Calculated properties

According to r2SCAN+D3(BJ), WMo3S6Se2 (Cm) (remark: doubtful) has an electron effective mass m* of 0.60 m_e.